Simulation summary

clean (110) surface of tungsten, WF6 adsorbed on a full inhibitor layer of acetic acid (bound by AcOH → C2H3O2* + ½ H2; 7.4 per nm²), less one molecule per cell,, 1.48 nm² cell, gas at 10 Pa by transition-state theory on r2SCAN+rVV10 (remark: not checked against measurements; the adsorbed precursor is ionized, so this holds only at about one per cell; with estimated vibrations) → log10 θ$_{eq}$ of the intact molecule at 400 °C, neglecting reactions -4.1
methylated amorphous SiO2 (a model of SiOCH), with 2.8 Si-CH3 and 1.4 OH per nm², (1,3-cyclohexadiene)(methylcyclopentadienyl)iridium adsorbed, 1.45 nm² cell, gas at 10 Pa by transition-state theory on HSE06-D3(BJ)//r2SCAN+rVV10 (remark: not checked against measurements; one patch of a glass that a learned potential made; the slab may have a lower form) → log10 θ$_{eq}$ of the intact molecule at 250 °C, neglecting reactions -6.0
bare TiN(100) surface, MoO2Cl2 adsorbed on a full inhibitor layer of 1,2-ethanedithiol (bound by ethanedithiol → C2H5S2* + ½ H2; 3.4 per nm²), less one molecule per cell,, 1.78 nm² cell, gas at 10 Pa by transition-state theory on optB88-vdW//r2SCAN+rVV10 (remark: not checked against measurements; the reference layer relaxed to a lower form; with estimated vibrations) → log10 θ$_{eq}$ of the intact molecule at 400 °C, neglecting reactions 0.0
amorphous HfO2 with 6.7 OH per nm², GaCl3 adsorbed on a full inhibitor layer of (dimethylamino)trimethylsilane (bound by SiMe3(NMe2) + H* → SiC3H9* + C2H7N; 2.5 per nm²), less one molecule per cell,, 1.19 nm² cell, gas at 10 Pa by transition-state theory on ωB97M-V//r2SCAN+rVV10 (remark: not checked against measurements; one patch of a glass that a learned potential made; with estimated vibrations) → log10 θ$_{eq}$ of the intact molecule at 250 °C, neglecting reactions 0.0
Ru(0001) with O adatoms occupying 25% of the hcp hollow sites in a (2×2) array, bis(ethylcyclopentadienyl)ruthenium adsorbed on a full inhibitor layer of (dimethylamino)trimethylsilane (bound by SiMe3(NMe2) → SiC3H9* + C2H6N*; 1.1 per nm²), less one molecule per cell,, 1.76 nm² cell, gas at 10 Pa by transition-state theory on rev-vdW-DF2//r2SCAN+rVV10 (remark: not checked against measurements; with estimated vibrations) → log10 θ$_{eq}$ of the intact molecule at 250 °C, neglecting reactions -0.9
native cobalt oxide, modelled as wurtzite CoO(0001) with 5.7 bridging OH/nm², MoCl5 adsorbed on a full inhibitor layer of butylphosphonic acid (bound by BuPO3H2 → PC4H10O3* + H*; 2.8 per nm²), 1.40 nm² cell, gas at 10 Pa by transition-state theory on optB88-vdW//r2SCAN+rVV10 (remark: not checked against measurements; this method nearly closes the oxide's gap; with estimated vibrations) → log10 θ$_{eq}$ of the intact molecule at 400 °C, neglecting reactions 0.0
bare Cu(111), dicarbonyl(cyclopentadienyl)cobalt adsorbed on a full inhibitor layer of aniline (bound by aniline → C6H6N* + ½ H2; 5.4 per nm²), less one molecule per cell,, 1.48 nm² cell, gas at 10 Pa by transition-state theory on optB88-vdW//r2SCAN+rVV10 (remark: not checked against measurements; with estimated vibrations) → log10 θ$_{eq}$ of the intact molecule at 250 °C, neglecting reactions -8.4
a-Si$_3$N$_4$ with 4.3 NH$_2$/nm² and 4.3 NH/nm², bis(ethylcyclopentadienyl)ruthenium adsorbed on a full inhibitor layer of octylphosphonic acid (bound by OctPO3H2 + NH2* → PC8H18O3* + NH3; 4.3 per nm²), less one molecule per cell,, 1.16 nm² cell, gas at 10 Pa by transition-state theory on r2SCAN+rVV10 (remark: not checked against measurements; one patch of a glass that a learned potential made; the reference layer relaxed to a lower form; the slab has a lower form; with estimated vibrations) → log10 θ$_{eq}$ of the intact molecule at 250 °C, neglecting reactions -9.4
hydroxylated monoclinic ZrO2(-111), with 4.5 bridging OH per nm², carrying the product of Ru(chd)(CO)3 → Ru(chd)(CO)2* + CO, H2 adsorbed, 1.33 nm² cell, gas at 10 Pa by transition-state theory on r2SCAN+rVV10 (remark: not checked against measurements) → log10 θ$_{eq}$ of the intact molecule at 250 °C, neglecting reactions -7.7
bare Mo(110), triisobutylaluminium adsorbed on a full inhibitor layer of aniline (bound by aniline → C6H6N* + ½ H2; 2.6 per nm²), less one molecule per cell,, 1.54 nm² cell, gas at 10 Pa by transition-state theory on r2SCAN+rVV10 (remark: not checked against measurements; with estimated vibrations) → log10 θ$_{eq}$ of the intact molecule at 250 °C, neglecting reactions 0.0